Computed values

Zr₂N₂Te (Immm, No. 71), under biaxial strain of +2% in the (001) plane | HSE06 | theoretical band gap: 0.9 eV
Mn₅Pt (Cmmm, No. 65), [001], [100] shear strain component = +3.38% | HSE06 | theoretical band gap: 0.0 eV
MnRu₂As (P4/mmm, No. 123), parallel spins | rVV10 | theoretical band gap: 0.0 eV
TiPt2Se3Te3 (P31m) | HSE06+D3(BJ) | theoretical band gap: 0.4 eV
RbKC₂O₂ (Cmcm, No. 63) | HSE06 | theoretical band gap: 3.4 eV
Hf₄ZnIn₃ (I4/mmm, No. 139) | PBEsol | theoretical band gap: 0.0 eV
Ba₂MnO₃ (P3̄m1, No. 164) | HSE06 | theoretical band gap: 2.7 eV
ZrCo₂As₂ (P3̄m1, No. 164) | HSE06 | theoretical band gap: 0.0 eV